Compound	System	Theory	Remark	Shortest Ru-Ru bond length at the adsorbate/surface interface [angstrom]	Shortest interfacial C–Ru bond, adsorbate C to surface Ru [angstrom]	Shortest interfacial O–Ru bond, adsorbate O to surface Ru [angstrom]	r_max(Ru–C), adsorbate-internal bonds [angstrom]	r_max(C–O), adsorbate-internal bonds [angstrom]	Ru–O bond length in the adsorbate [angstrom]
Ru(CO)4 adsorbed on Ru(0001) precovered with 5.0 O per nm²	1.59 nm² cell	rev-vdW-DF2	a ligand is bound by another atom than usual	2.60	2.08	2.16	1.97	1.25	2.34